Simulation summary

Formula	Symmetry	Method	Result
orthorhombic MgRuZn4	Immm	r²SCAN	electrons per atom (filled shells, Ru 4d) 8.1; band centre from the Fermi level (filled shells, Ru 4d) -1.85 eV; electrons per atom (filled shells, Zn 3d) 10; band centre from the Fermi level (filled shells, Zn 3d) -7.63 eV
tetragonal Sc3Sn2	P4/mbm	r²SCAN	unscreened plasma energy of free electrons 2.84 eV; least unscreened plasma energy over polarisations 1.88 eV; lowest plasmon 14.20 eV; sunlight absorbed by an opaque piece 51 %; daylight through a 10 nm film 32 %; width of hyperbolic range 0.00 eV
tetragonal Mg2Rh2P	P4/mbm	r²SCAN	resistivity times mean free path along worst axis 16.7 ×10⁻¹⁶ Ω m²
monoclinic C2H5Cu2N5O5S	P21/c	r2SCAN+rVV10	elastic constant (C46) -3.6 GPa